Simulation summary

crystal, case, functional, remark, ⟨σ_ion v⟩ for Maxwellian electrons at kT_e = 2 eV [m³/s], ⟨σ_ion v⟩ for Maxwellian electrons at kT_e = 3 eV [m³/s], ⟨σ_ion v⟩ for Maxwellian electrons at kT_e = 5 eV [m³/s], ⟨σ_ion v⟩ for Maxwellian electrons at kT_e = 10 eV [m³/s]
gaseous SeF3, name: selenium trifluoride, binary-encounter-Bethe (BEB) theory on G0W0 levels//ωB97X-D3(BJ), not checked against measurements, 4e-17, 4.9e-16, 4.7e-15, 3.3e-14
gaseous InMe(OAc), name: (acetato)(methyl)indium, binary-encounter-Bethe (BEB) theory on G0W0 levels//ωB97X-D3(BJ), not checked against measurements, 5.1e-16, 3.4e-15, 2e-14, 1e-13
gaseous PH2, name: phosphorus dihydride, binary-encounter-Bethe (BEB) theory on G0W0 levels//ωB97X-D3(BJ), not checked against measurements, 1.7e-16, 1.4e-15, 8.3e-15, 3.9e-14
gaseous Co(OAc)3, name: tris(acetato)cobalt, binary-encounter-Bethe (BEB) theory on G0W0 levels//ωB97X-D3(BJ), not checked against measurements, 3.3e-16, 3.3e-15, 2.5e-14, 1.5e-13